First-principles data

Calculations on a Ga atom (bonded to 4 O; 3.63 Å from the defect) at an O vacancy (charge +2; the missing O was bonded to 1 Ga and 2 Zn; nearest metals Ga at 2.0 Å, Ga at 3.0 Å, Zn at 3.0 Å, Zn at 3.0 Å and Ga at 3.1 Å) in amorphous InGaZnO$_4$ generated with a cooling rate of 270 K/ps with LAK on r2SCAN geometries (remark: such values missed their lab check; a learned potential made the glass; includes a lasting rearrangement of the glass) yield a ⁷¹Ga quadrupole coupling constant (C_Q) of 12.5 MHz.